We ran r2SCAN with spin-orbit coupling in second variation on BiI3-type ferric chloride and found that its orbital magnetic moment of the most magnetic atom (r2SCAN) is 0.024 μB. We ran r2SCAN with spin-orbit coupling in second variation on AlIr₂Mn (P4/mmm) and found that its orbital magnetic moment of the most magnetic atom (r2SCAN) is 0.050 μB. When B₄FeMnW₄ (P4/m) is calculated with r2SCAN with spin-orbit coupling in second variation, the orbital magnetic moment of the most magnetic atom (r2SCAN) is 0.091 μB. We ran r2SCAN with spin-orbit coupling in second variation on F₄I₂MnSr₂ (I4/mmm) and found that its orbital magnetic moment of the most magnetic atom (r2SCAN) is 0.000 μB.